When Al3IrSc6 (P2_1/m) is calculated with r²SCAN (remark: metallic, and in good metals electrons carry most of the heat), the K/μ is 1.87, the compressional wave velocity is 5.58 km/s, the transverse elastic wave velocity v_t is 3.12 km/s, the mean acoustic wave velocity is 3.47 km/s, the Debye temperature T_D is 382 K and the lower limit of lattice thermal conductivity is 0.90 W/(m K).